With SevenNet-l3i5 (machine-learned potential), we obtain for BaAl4Si3 (P4/mmm) a modulus of rigidity (Hill average) of 7.82 GPa, an E_VRH of 21.90 GPa, an elastic modulus C11 of 48.84 GPa, an elastic modulus C12 of 29.49 GPa, an elastic modulus C13 of 33.43 GPa and an elastic modulus C33 of 38.52 GPa.
Experiment gives SnO2 (P42/mnm) a shear modulus of 101.7 GPa and a Young's modulus of 230 GPa (typical, dense ceramic). With PET-MAD-S 1.6 (machine-learned potential), we obtain for SnO2 (tin(IV) oxide) (Fd-3m) a modulus of rigidity (Hill average) of 15.24 GPa, an E_VRH of 43.35 GPa, an elastic modulus C11 of 102.6 GPa, an elastic modulus C12 of 88.80 GPa and an elastic modulus C44 of 25.73 GPa.
Calculations on Al4As3P (Pc) with GFN1-xTB (tight binding) yield a modulus of rigidity (Hill average) of 30.61 GPa, an E_VRH of 79.92 GPa, a maximum zone-centre phonon frequency ω_max of the modelled cell of 405.1 cm-1 and an energy relative to the I-42m ordering of 1.273 meV atom⁻¹.
In experiments on Si (Fd-3m), the shear modulus is 66.2 GPa and the Young's modulus is 162 GPa. In experiments on Si (cubic, Fd-3m), the Poisson's ratio is 0.28 and the Knoop hardness is 1150 kgf/mm² (298 K). With SCC-DFTB (tight binding), we obtain for elemental silicon-XII a modulus of rigidity (Hill average) of 61.98 GPa, an E_VRH of 154.1 GPa, an energy with respect to the hexagonal diamond structure of 217.3 meV atom⁻¹, an isotropic Poisson ratio (VRH) of 0.243 and an empirically predicted hardness H_V of 9.358 GPa.
With PET-MAD-S 1.6 (machine-learned potential), we obtain for Ta3Al5 (Pmmm) a modulus of rigidity (Hill average) of 87.60 GPa, an E_VRH of 216.6 GPa, an isotropic Poisson ratio (VRH) of 0.236, a speed of sound (longitudinal, polycrystalline) of 5.376 km s⁻¹, a speed of sound (shear waves, polycrystal) of 3.159 km s⁻¹ and a θ_D from the mean sound velocity of 413.5 K.
With PBE+D3(BJ), we obtain for SSeTi (P3m1) (cell parameters taken from SnSSe) a modulus of rigidity (Hill average) of 13.06 GPa, an E_VRH of 27.15 GPa, an elastic modulus C11 of 58.31 GPa, an elastic modulus C12 of 9.73 GPa and an elastic modulus C13 of -3.36 GPa.
Calculations on NiMgZn2 (P4/mmm) with PET-OMat-S (machine-learned potential) yield a modulus of rigidity (Hill average) of 31.83 GPa, an E_VRH of 84.69 GPa, an elastic modulus C11 of 100.8 GPa, an elastic modulus C12 of 89.87 GPa, an elastic modulus C13 of 71.65 GPa and an elastic modulus C33 of 90.61 GPa.
Calculations on GaInSeTe (R3m) with PBE+D3(BJ) yield a modulus of rigidity (Hill average) of 14.38 GPa, an E_VRH of 36.57 GPa, an elastic modulus C11 of 62.51 GPa, an elastic modulus C12 of 17.89 GPa, an elastic modulus C13 of 13.48 GPa and an elastic modulus C33 of 35.47 GPa.
Calculations on cubic perovskite BiGaO3 with MACE-MPA-0+D3(BJ) (machine-learned potential) yield a modulus of rigidity (Hill average) of 84.87 GPa, an E_VRH of 221.9 GPa, an elastic modulus C11 of 285.0 GPa, an elastic modulus C12 of 145.7 GPa, an elastic modulus C44 of 96.86 GPa and an isotropic Poisson ratio (VRH) of 0.307.
With Stillinger-Weber (force field), we obtain for Cd2SeTe2Zn (P3m1) a modulus of rigidity (Hill average) of 22.81 GPa, an E_VRH of 59.25 GPa, an elastic modulus C11 of 83.67 GPa, an elastic modulus C12 of 34.42 GPa, an elastic modulus C13 of 30.86 GPa and an elastic modulus C33 of 82.46 GPa.
With MACE-MPA-0 (machine-learned potential), we obtain for Al2O6SrZr (P4/mmm) a modulus of rigidity (Hill average) of 124.4 GPa, an E_VRH of 303.9 GPa, an elastic modulus C11 of 319.3 GPa, an elastic modulus C12 of 131.2 GPa, an elastic modulus C13 of 97.28 GPa and an elastic modulus C33 of 346.9 GPa.
With SevenNet-l3i5 (machine-learned potential), we obtain for Pb2ZrGeO6 (Amm2) a modulus of rigidity (Hill average) of 24.21 GPa, an E_VRH of 65.81 GPa, an isotropic Poisson ratio (VRH) of 0.359, a speed of sound (longitudinal, polycrystalline) of 3.773 km s⁻¹, a speed of sound (shear waves, polycrystal) of 1.768 km s⁻¹ and a θ_D from the mean sound velocity of 243.2 K.
Calculations on Ge2S3Se (P3m1) with PBE+D3(BJ) (remark: doubtful: the cell is unstable against strain in DFT) yield a modulus of rigidity (Hill average) of 8.69 GPa, an E_VRH of 24.34 GPa, an elastic modulus C11 of 102.8 GPa, an elastic modulus C12 of 79.26 GPa, an elastic modulus C13 of 14.73 GPa and an elastic modulus C33 of 35.11 GPa.
Calculations on CsKMgSe2 (P-4m2) with PBEsol yield a modulus of rigidity (Hill average) of 8.83 GPa, an E_VRH of 23.74 GPa, an elastic modulus C11 of 34.68 GPa, an elastic modulus C12 of 22.23 GPa and an elastic modulus C13 of 17.37 GPa.
Calculations on Zr2TiSiO8 (I-4m2) with rigid-ion Morse (force field) yield a modulus of rigidity (Hill average) of 83.20 GPa, an E_VRH of 222.9 GPa, an elastic modulus C11 of 433.3 GPa, an elastic modulus C12 of 152.2 GPa, an elastic modulus C13 of 126.5 GPa and an elastic modulus C33 of 407.2 GPa.
Calculations on Mo2Co (I4/mcm) with SevenNet-0 (machine-learned potential) yield a modulus of rigidity (Hill average) of 37.04 GPa, an E_VRH of 105.5 GPa, an elastic modulus C11 of 308.8 GPa, an elastic modulus C12 of 230.8 GPa, an elastic modulus C13 of 186.6 GPa and an elastic modulus C33 of 267.0 GPa.